Computed values

crystal	system	theory	remark	diffusion barrier for 10 Å of travel starting at the global-minimum site [eV]
additional magnesium atom in the amorphous Si<sub>3</sub>N<sub>4</sub> matrix	q = 0, cell-to-cell mean	r²SCAN	not checked against measurements; a learned potential made the glass; the guest binds to a flaw of the glass in some cells	3.77
additional beryllium atom in the amorphous Si<sub>3</sub>N<sub>4</sub> matrix	q = 0, cell-to-cell mean	PBEsol on r²SCAN geometries	not checked against measurements; a learned potential made the glass; the guest binds to a flaw of the glass in some cells; a lower path may be missing	3.00
an extra Sn atom in organosilicate glass (SiCOH) with CH2 as a quarter of its bridges	charge 0, mean over cells	r²SCAN	not checked against measurements; the glass is a bond-switching model	2.36
additional zinc atom in the amorphous TiO<sub>2</sub> matrix	q = +2, cell-to-cell mean	PBEsol on r²SCAN geometries	not checked against measurements; a learned potential made the glass	1.79
Al dissolved interstitially in a-Si:H with 10% H	q = +1, cell-to-cell mean	DD-PBE0 on r²SCAN geometries	not checked against measurements; a learned potential made the glass; an electronic state is unsure; a saddle is unconfirmed	2.13
additional lithium atom in the amorphous SrTiO<sub>3</sub> matrix	q = +1, cell-to-cell mean	r²SCAN+rVV10 on r²SCAN geometries	not checked against measurements; a learned potential made the glass	1.45
an extra Cu atom in amorphous SiOₓ with x = 1.75	charge +1, mean over cells	r²SCAN+rVV10 on r²SCAN geometries	not checked against measurements; the glass is a bond-switching model	0.83
additional rubidium atom in the amorphous SiO<sub>2</sub> matrix	q = +1, cell-to-cell mean	HSE06 on r²SCAN geometries	the same calculation in r2SCAN missed its lab check; a learned potential made the glass	1.05
additional cobalt atom in the amorphous TiO<sub>2</sub> matrix	q = +2, cell-to-cell mean	HSE06 on r²SCAN geometries	not checked against measurements; a learned potential made the glass; a saddle is unconfirmed	2.18
additional sodium atom in the amorphous Nb<sub>2</sub>O<sub>5</sub> matrix	q = +1, cell-to-cell mean	DD-PBE0 on r²SCAN geometries	not checked against measurements; a learned potential made the glass	1.36
additional sodium atom in the amorphous WO<sub>3</sub> matrix	q = +1, cell-to-cell mean	PBEsol on r²SCAN geometries	not checked against measurements; a learned potential made the glass	0.68
interstitial Cu in organosilicate glass (SiCOH) with CH<sub>2</sub> making up a quarter of the inter-silicon bridges	q = 0, cell-to-cell mean	PBEsol on r²SCAN geometries	not checked against measurements; the glass is a bond-switching model; a saddle is unconfirmed	0.81
a-SiO<sub>2</sub> (low density) containing one interstitial Cu atom	q = 0, cell-to-cell mean	HSE06 on r²SCAN geometries	not checked against measurements; the glass is a bond-switching model	0.31
an extra Al atom in hydrogenated amorphous silicon carbide (SiC:H) with 42% H	charge 0, mean over cells	PBEsol on r²SCAN geometries	not checked against measurements; the glass is a bond-switching model	2.59
additional lithium atom in the amorphous MgAl<sub>2</sub>O<sub>4</sub> matrix	q = +1, cell-to-cell mean	HSE06 on r²SCAN geometries	not checked against measurements; a learned potential made the glass	1.61
additional sodium atom in the amorphous La<sub>2</sub>O<sub>3</sub> matrix	q = +1, cell-to-cell mean	DD-PBE0 on r²SCAN geometries	not checked against measurements; a learned potential made the glass; a lower path may be missing	2.74
additional sodium atom in the amorphous Si<sub>2</sub>N<sub>2</sub>O matrix	q = +1, cell-to-cell mean	DD-PBE0 on r²SCAN geometries	not checked against measurements; a learned potential made the glass; the guest binds to a flaw of the glass in some cells	2.42
an extra La atom in organosilicate glass (SiCOH) with CH2 as a quarter of its bridges	charge +1, mean over cells	DD-PBE0 on r²SCAN geometries	not checked against measurements; the glass is a bond-switching model; a lower path may be missing; a saddle is unconfirmed	2.94
added Li atom in a-SiN:H (H content 20 at.%)	q = +1, cell-to-cell mean	HSE06 on r²SCAN geometries	not checked against measurements; the glass is a bond-switching model	1.14
additional germanium atom in the amorphous Si<sub>3</sub>N<sub>4</sub> matrix	q = 0, cell-to-cell mean	HSE06 on r²SCAN geometries	not checked against measurements; a learned potential made the glass; the guest binds to a flaw of the glass in some cells; a lower path may be missing	4.36
an extra Rh atom in amorphous HfO2	charge +1, mean over cells	r²SCAN	not checked against measurements; a learned potential made the glass; an electronic state is unsure; a lower path may be missing	3.31
an extra Be atom in amorphous SiO2	charge 0, mean over cells	r²SCAN+rVV10 on r²SCAN geometries	not checked against measurements; a learned potential made the glass; an electronic state is unsure; a lower path may be missing	3.85
an extra Al atom in amorphous HfSiO4	charge +3, mean over cells	DD-PBE0 on r²SCAN geometries	not checked against measurements; a learned potential made the glass	3.34
additional molybdenum atom in the amorphous GeO<sub>2</sub> matrix	q = 0, cell-to-cell mean	PBEsol on r²SCAN geometries	not checked against measurements; a learned potential made the glass; an electronic state is unsure; a saddle is unconfirmed; a lower path may be missing; charge or spin leaves the guest in some cells	6.37